Calculated properties

| Crystal | Space group | System | Theory | Remark | Calculated surface electronic gap [eV] |
|---|---|---|---|---|---|
| Cs₂I₆Po(111) | #225 | terminated by CsI₃ over Po | r2SCAN+rVV10 | - | 1.69 |
| PSY(100) | #62 | terminated by P over YS | DFT (r2SCAN) | - | 0.00 |
| C₄H₆CdClN₃O₃S(101̄) | #2 | terminated by O (out of OH) over H (out of HS), S (out of HS), CO₂H, H (out of OH) and C | r2SCAN+rVV10 | - | 4.74 |
| Ba₂FInO₃(102) | #129 | terminated by O over In (out of InO), half a plane of Ba, O, O (out of InO) and F | DFT (r2SCAN) | - | 1.23 |
| GaInO₆Zn₃(112̄0) | #160 | terminated by GaInO6Zn3 over GaInO6Zn3 | DFT (r2SCAN) | - | 1.39 |
| Al₂GeTe(110) | #122 | terminated by Al over GeTe | r2SCAN+rVV10 | - | 0.86 |
| molysite (Cl₃Fe) | - | (101̄7) slab, terminated by Cl over Cl and Fe | r2SCAN+U+rVV10 | - | 2.01 |
| Ba₃InP₃(101) | #62 | terminated by Ba (out of Ba₂P) over BaP (out of Ba₂P) and P | r2SCAN+rVV10 | - | 0.65 |
| delafossite CuFeO₂(011̄5) | - | terminated by half a plane of Cu over O | r2SCAN+U | - | 0.77 |
| alpha-O₅SV(001) | #85 | terminated by O over 4 O | r2SCAN+U+rVV10 | - | 1.44 |
| C₂O₆Ti(001) | #14 | terminated by half a plane of O over C, 2 O, Ti, 2 O, C and 2 O | DFT (r2SCAN) | - | 1.51 |
| NbS2Cl2 | C2/m | (010) surface, ending in 2 Cl over Nb | r2SCAN+rVV10 | - | 1.64 |
| kusachiite (Bi₂CuO₄) | - | (110) slab, terminated by half a plane of Bi over 2 O | DFT (r2SCAN) | - | 1.32 |
| As₄Si₂Sr₃(001) | #15 | terminated by Si over As | r2SCAN+rVV10 | - | 1.17 |
| Ag₂O₄SiZn(010) | #7 | terminated by O over AgZnO | DFT (r2SCAN) | - | 0.60 |
| TbRhO3 | Pnma | (100) surface, ending in 2 O over Tb | DFT (r2SCAN) | 4f levels left out | 0.52 |
| Al₄O₈Si(010) | #12 | terminated by Al4O8Si over Al4O8Si | DFT (r2SCAN) | - | 3.74 |
| ZrF4 | P21/c | (110) surface, ending in half a plane of F over F, half a plane of F and F | DFT (r2SCAN) | - | 5.73 |
| Ca5Sn2As6 | Pbam | (100) surface, ending in half a plane of Ca over As | r2SCAN+rVV10 | - | 0.54 |
| BaGa₂Se₄(011) | #66 | terminated by 2 Se over BaGa₂ | r2SCAN+rVV10 | - | 2.21 |
| SrAl2SiS6 | C2/c | (131) surface, ending in S over Sr | r2SCAN+rVV10 | - | 2.65 |
| C₁₂H₆KN₄O₂S(101̄) | #11 | terminated by H over H, C, half a plane of H, C, H, C, CH and N | r2SCAN+rVV10 | - | 0.40 |
| ordered BeSiAs₁.₅P₀.₅(100) | #5 | terminated by half a plane of As over BeSi | DFT (r2SCAN) | - | 0.71 |
| CuKNa₂O₂(100) | #107 | terminated by CuKNa2O2 over CuKNa2O2 | DFT (r2SCAN) | - | 1.25 |